crystal  symmetry  system  functional  remark  result
BiInSe3  Pnma  (100) surface, 14.7 Å film  hybrid DFT (HSE06)  -  mean distance to the closest neighbouring atom 2.677 Å; slab thickness between the outermost nuclei 19.38 Å; minimum nearest-neighbour distance 2.605 Å
Sr2CuSi  R3m  neutral Sr vacancy (site 2 of 2), 28-atom cell, from the pure elements  DFT (r2SCAN)  -  energy of formation 2.26 eV
CoAlSi  P21/m  -  DFT (r2SCAN)  -  lattice parameter along the a axis 4.543 Å; unit-cell parameter b 3.863 Å; c lattice constant 4.833 Å
In2GaTe3  P-3m1  neutral In interstitial, 24-atom cell, from the pure elements  LAK  doubtful: it includes the strain energy of another functional's geometry  energy of formation 1.94 eV
CaCoNiGe2  I-4m2  (100) surface, 5.9 Å film  optB88-vdW  doubtful: it includes the strain energy of another functional's geometry  γ_surf 1.52 J/m²
Cd2OSe  Cmc21  (110) surface, 3.6 Å film  DFT (LDA)  doubtful: it includes the strain energy of another functional's geometry  γ_surf 0.52 J/m²
Pt9CuSn2  P4/mmm  substitutional gold impurity at the platinum site (site 4 of 4), 1 in 18  hybrid DFT (HSE06)  -  substitution energy E_sub 0.36 eV
MgGaAlSe2Te2  P1  substitutional sulfur impurity at the selenium site (site 2 of 2), 25% S  CAM-B3LYP  -  theoretical widest DOS gap near the Fermi level EF 5.216 eV; theoretical ε(lowest unoccupied) − ε(highest occupied) 5.216 eV
YAuO2  R-3m  neutral yttrium self-interstitial, 28-atom cell, from the pure elements  DFT (PBEsol)  -  energy of formation -2.08 eV
Ta2WSnS8  P1  substitutional nitrogen impurity at the sulfur site (site 4 of 8), 1 in 16  MACE-MPA-0 (machine-learned potential)  doubtful: it includes the strain energy of another functional's geometry  substitution energy E_sub 0.67 eV
W2TiMoSe8  Cm  substitutional niobium impurity at the tungsten site (site 2 of 2), 1 in 4  r2SCAN+D3(BJ)-ATM  -  density of states N(E) averaged over approximately EF ± 0.4 eV 0.436 states/eV per atom
Mg2Ag5Cu  Pbam  -  vdW-DF3-opt2  -  density of states N(E) averaged over approximately EF ± 0.4 eV 0.291 states/eV per atom